compound	symmetry	case	functional	remark	result	expt.
vacancy-compensated N-doped ZrO<sub>2</sub> (monoclinic, P21/c) with 3.12% N on anion sites and 1.56% vacancies on O sites	-	lattice-matched to the (111) plane of the polar phase at 0% biaxial strain, in its own lowest-energy orientation, Zr<sub>32</sub>O<sub>61</sub>N<sub>2</sub> supercell	PBEsol	not checked against measurements; the monoclinic phase is strongly distorted	calculated band gap (counting any defect levels) 3.30 eV	-
orthorhombic calcium tin oxide (CaSnO<sub>3</sub>)	Pnma	-	LDA	this method missed its lab check	calculated band gap 2.86 eV	band gap = 4.4 eV (orthorhombic perovskite)
wurtzite AlN with Mg on 25% of the cation sites and Ta on 12.5% of the cation sites	-	(0001) film at 0% biaxial strain, one quasi-random Al30Mg12Ta6N48 cell	LDA	the same calculation in HSE06 missed its lab check	calculated band gap (counting any defect levels) 1.59 eV	-
B-doped layered hexagonal Al<sub>0.67</sub>Sc<sub>0.33</sub>N (8.33% of cation sites, layers held flat)	-	epitaxial constraint: wurtzite-phase (0001), biaxial strain +3%, single quasirandom configuration, Al<sub>28</sub>Sc<sub>16</sub>B<sub>4</sub>N<sub>48</sub>	HSE06 on r2SCAN+rVV10 geometries	this method missed its lab check	calculated band gap (counting any defect levels) 2.84 eV	-